WC run on MnFe3 [Pm-3m, #221] (remark: doubtful: it includes the strain energy of another functional's geometry) finished: mixing energy relative to Fe and Mn in the Fm-3m structure = -22.04 meV per atom